Calculated properties

AlAs2B6P5 in Cm, monoclinic, neutral arsenic vacancy (next to 1 B), supercell size: 42 atoms
functional: GFN1-xTB (tight binding)
remark: doubtful: the average over energy may be far from the value at the Fermi level itself, and can even change the other way
electronic density of states near the Fermi level (within about 0.4 eV): 0.073 states/eV per atom

Ta4Nb4AsP7 in Cm, neutral Nb vacancy (site 4 of 4), 32-atom cell
functional: DFT-HSE06
electronic density of states near the Fermi level (within about 0.4 eV): 0.276 states/eV per atom

Ni3O4 in Cmmm, orthorhombic
functional: TASK
remark: not the ground state; doubtful
electronic density of states near the Fermi level (within about 0.4 eV): 0.830 states/eV per atom

Mn4NbTi in P-3m1, trigonal
functional: LAK
remark: doubtful: the cells may be in different spin or electronic states, so their differences needn't come from the stated change
electronic density of states near the Fermi level (within about 0.4 eV): 1.278 states/eV per atom

TiCrN in P4/nmm, neutral Cr vacancy, 24-atom cell
functional: r2SCAN-L
remark: doubtful
electronic density of states near the Fermi level (within about 0.4 eV): 0.480 states/eV per atom
degree of spin polarisation around EF: -3.01 %
total magnetic moment per cell: 2.045 μ_B
maximum spin magnetic moment on a single atom: 1.742 μ_B

ordered Ba0.75Sr0.25Mg in P4/mmm, tetragonal, neutral barium-on-magnesium antisite (14-fold site), supercell size: 32 atoms
functional: DFT-PBEsol
electronic density of states near the Fermi level (within about 0.4 eV): 0.996 states/eV per atom

Al2Sc in Cmmm, orthorhombic, neutral aluminum vacancy, supercell size: 72 atoms
functional: DFT-r2SCAN
electronic density of states near the Fermi level (within about 0.4 eV): 0.395 states/eV per atom

In4MgSe8Sn in R3m, rhombohedral, neutral tin-on-selenium antisite (next to 3 In and 1 Mg), supercell size: 28 atoms
functional: r2SCAN+SOC
electronic density of states near the Fermi level (within about 0.4 eV): 0.261 states/eV per atom

1T-NbS2 in P-3m1
functional: TM
electronic density of states near the Fermi level (within about 0.4 eV): 0.541 states/eV per atom

Ag5Cu2 in R-3m, rhombohedral, silver-site indium (site 1 of 3), 1/20 substitution
functional: DFT-PBEsol
remark: doubtful
electronic density of states near the Fermi level (within about 0.4 eV): 0.258 states/eV per atom

orthorhombic B2Ru, boron-site gallium, Ga doping level: 12.5%
functional: revTPSS
electronic density of states near the Fermi level (within about 0.4 eV): 0.268 states/eV per atom

SrMg2Rh2 in P4/mbm, neutral Sr vacancy, 30-atom cell
functional: DFT-PBEsol
electronic density of states near the Fermi level (within about 0.4 eV): 0.728 states/eV per atom

Ge5NbSi3Ti3 in P2, monoclinic
functional: DFT-r2SCAN
electronic density of states near the Fermi level (within about 0.4 eV): 0.294 states/eV per atom

Co3TaTi2 in P4/mmm, tetragonal, titanium-site niobium, 1/8 substitution
functional: HSEsol
electronic density of states near the Fermi level (within about 0.4 eV): 0.728 states/eV per atom

Cr3N7Ti4 in I4mm, tetragonal, titanium-site lead (site 2 of 4), Pb doping level: 12.5%
functional: DFT-r2SCAN
remark: not the ground state
electronic density of states near the Fermi level (within about 0.4 eV): 0.299 states/eV per atom
degree of spin polarisation around EF: 7.90 %
total magnetic moment per cell: 16.46 μ_B
maximum spin magnetic moment on a single atom: 2.789 μ_B

LaNi6Si4 in P-6m2, hexagonal, silicon-site bismuth (9-fold site), 1/12 substitution
functional: DFT-PBEsol
electronic density of states near the Fermi level (within about 0.4 eV): 0.582 states/eV per atom

S7SeTaW3 in Pm, monoclinic, neutral selenium-on-sulfur antisite (site 2 of 7), supercell size: 24 atoms
functional: rVV10
electronic density of states near the Fermi level (within about 0.4 eV): 0.303 states/eV per atom

AuBa2Sb in P4/mmm, tetragonal, neutral interstitial antimony, supercell size: 32 atoms
functional: optB88-vdW
electronic density of states near the Fermi level (within about 0.4 eV): 0.431 states/eV per atom

CuRh3 in C2/m, monoclinic, neutral rhodium vacancy (site 2 of 3), supercell size: 32 atoms
functional: HSE12s
electronic density of states near the Fermi level (within about 0.4 eV): 0.776 states/eV per atom

Sc4Pt3Ag in R-3m, Ti substituting for Sc (8-fold site), 1 in 16
functional: HISS
electronic density of states near the Fermi level (within about 0.4 eV): 0.453 states/eV per atom

Ag3ScZn2 in P63/mmc, hexagonal
functional: optB88-vdW
electronic density of states near the Fermi level (within about 0.4 eV): 0.524 states/eV per atom

Cu2Ti in Fd-3m, cubic, copper-site manganese, 1/16 substitution
functional: DFT-HSE06
electronic density of states near the Fermi level (within about 0.4 eV): 0.454 states/eV per atom
degree of spin polarisation around EF: -2.66 %
maximum spin magnetic moment on a single atom: 4.283 μ_B

Al5CuHf in P4/mmm, tetragonal, copper-site zinc, 1/4 substitution
functional: HSEsol
electronic density of states near the Fermi level (within about 0.4 eV): 0.349 states/eV per atom

Ba2Pd4Sn3Sr in P-4m2, tetragonal
functional: r2SCAN+D3(BJ)-ATM
electronic density of states near the Fermi level (within about 0.4 eV): 0.579 states/eV per atom